Simulation summary

When W3Ag (P2/m) is calculated with DFT (r2SCAN), the d_avg (W site to first-shell neighbours) is 2.919 Å.